amorphous InGaZnO4 with a low mass density of 5.53 g cm⁻³, H atom (neighbours Zn at 1.75 Å (which has 3 O), Zn at 1.77 Å (3 O); nearest O at 2.56 and 2.71 Å) at an O vacancy with one H 2.1 Å away (charge 0; as H on metal; the missing O was bonded to 2 In and 1 Zn; the metals nearest to the vacant site are In at 2.1 Å, In at 2.1 Å, Zn at 2.4 Å, Zn at 3.6 Å and Zn at 3.6 Å) by LAK on r2SCAN geometries (remark: not checked against measurements; a learned potential made the glass; the structure isn't a minimum in HSE06; it may ionize in a larger cell; this form is never the stable one in HSE06) => isotropic ¹H hyperfine coupling 66.2 MHz, principal ¹H hyperfine value (smallest in size) 63.8 MHz, principal ¹H hyperfine value (middle in size) 64.6 MHz, principal ¹H hyperfine value (largest in size) 70.2 MHz
bond-breaking step N2H4* → NH2NH* + H* on chlorine-precovered ruthenium (0001), 5.9 Cl nm⁻², 1.02 nm² cell by RPBE//rev-vdW-DF2 => activation barrier from the adsorbed reactant 1.31 eV, reverse activation barrier from the separately adsorbed products 1.17 eV, energy of the transition state less that on the clean surface, both relative to the gas 0.29 eV
Ga dangling bond with three N back-bonds and added NH2 near the Si3N4 interface on the polar faces of GaN, 0.6 Å into the GaN from interface 1, the Ga face, (0001), of GaN against Si3N4 by HSE06 (remark: one site in one model; its depth differs with its charge) => net spin moment (charge state 0) 0.00 μB
ZrSi2 in Cmcm, Os migration by the vacancy mechanism, on Zr's site, paired with a vacancy of Zr, axes c < a < b by r2SCAN => Bader charge of Os (in the lowest state) -2.51 e, magnetic moment of Os (in the lowest state) 0 μB, relaxation volume (in the lowest state) 2.0 Å³, shortest Os-Si distance (in the lowest state) 2.30 Å, shortest Os-Zr distance (in the lowest state) 2.91 Å
Mo(110), with half a layer of O in threefold hollows (2×1), surface Mo atom (bonded to O and 10 Mo, and to O of the adsorbate; 1.1 Å below the adsorbate-free surface's top heavy atom) beside reacted 2,2,6,6-tetramethyl-3,5-heptanedione (enol) (split into C11H19O2 (on Mo) and H (on O)), coverage 0.55 per nm² by PBEsol ΔSCF on r2SCAN+rVV10 geometries (remark: its lab check passed, but had no case like this; other products may be lower) => core-level Mo 3d5/2 binding energy (from the Fermi level, calibrated to one measured line) 228.09 eV, core-level Mo 3d5/2 binding-energy shift (relative to the substrate's own line) 0.19 eV
hydroxylated hexagonal La2O3(0001) (10.0 OH/nm²), C atom (in C12H29N3Ta; bonded to N and 3 C) of the adsorbed product of the step O-H* + Ta(NtBu)(NEt2)3 → O-Ta(NtBu)(NEt2)2* + HNEt2, coverage 0.83 per nm² by r2SCAN ΔSCF on r2SCAN+rVV10 geometries (remark: not checked against measurements; one of several forms of this termination; the surface is metastable, as it has a lower form; the product may have lower forms) => initial-state part of the C 1s shift (relative to C bonded to N and 3 C in gaseous Ta(NtBu)(NEt2)3) -0.62 eV
decomposition of adsorbed CH3C(C)O to adsorbed CH3CO and adsorbed atomic carbon on the Pt(111) surface by harmonic transition-state theory on rev-vdW-DF2 (remark: this method missed its lab check on barriers) => log10 of the forward rate constant in s⁻¹ (200 °C) 2.1, log10 of the forward rate constant in s⁻¹ (300 °C) 4.0, log10 of the forward rate constant in s⁻¹ (400 °C) 5.3, log10 of the backward rate constant in s⁻¹ (300 °C, per site at unit coverages) 4.4
4H-SiC in P63mc, B on Si's site next to Sc on Si's site, 4H polytype, charge -1, spin 1/2, on the hexagonal site of Si and the quasi-cubic site of Si, about Cs symmetry, nucleus: Si with 4 C at 1.87 to 1.90 Å, 1.88 Å from the atom with the most spin, mean of 2 alike by DD-PBE0 on HSE06 geometries (remark: the isotropic part lacks core polarization) => isotropic ²⁹Si hyperfine coupling a 26.9 MHz, axial ²⁹Si hyperfine coupling b (A∥ = a + 2b) 0.28 MHz